[rev-vdW-DF2] otherwise H-covered Si(110), band of the bend of SiH bonded to two Cl and Si (the lower in wavenumber of 2 such; one mode per cell) at the reacting site after the step SiH2Cl2(g) → SiHCl2* + H* (at two bonded surface atoms (bare Si and bare Si)), 1.3 nm² cell (remark: the product may have lower forms): ω_harm = 723 1/cm